Calculated properties

Q: What does DFT (PBEsol) give for LuSi (Cmcm)?
A: The density of states within about 0.2 eV of the Fermi level is 0.456 states/eV per atom and the mean Fermi velocity is 5.110 10⁵ m/s.

Q: What does DFT (PBE) give for RuCuAl₄ (I422, No. 97) (uniaxial [110] strain of +0.5%)?
A: The density of states within about 0.2 eV of the Fermi level is 0.512 states/eV per atom, the energy relative to the unstrained cell is 0.170 meV/atom and the uniaxial stress, positive in tension is 0.758 GPa.

Q: What does vdW-DF-cx give for Ag₃In₃SnSb (Pmm2, No. 25) (+2.4% strain along [010], no Poisson relaxation)?
A: The density of states within about 0.2 eV of the Fermi level is 0.376 states/eV per atom.

Q: What does AM05 give for Pb₂NbTiO₆ (P4/mmm, No. 123)?
A: The density of states within about 0.2 eV of the Fermi level is 0.240 states/eV per atom.

Q: What does r2SCAN meta-GGA give for Cu₃AsSe₄ (I4̄2m, No. 121)?
A: The density of states within about 0.2 eV of the Fermi level is 0.254 states/eV per atom.

Task: estimate the DFT (PBE) result for TiSi (Cmmm, No. 65) (uniaxial [001] strain of -1%).
Answer: density of states within about 0.2 eV of the Fermi level 0.577 states/eV per atom and mean Fermi velocity 4.647 10⁵ m/s

Q: What does DFT (PBEsol) give for Ba₂HfTe₄ (I4/mmm, No. 139) (remark: doubtful)?
A: The density of states within about 0.2 eV of the Fermi level is 0.088 states/eV per atom.

Q: What does DFT (PBE) give for HfTa2NbN4 (P3m1)?
A: The density of states within about 0.2 eV of the Fermi level is 0.420 states/eV per atom.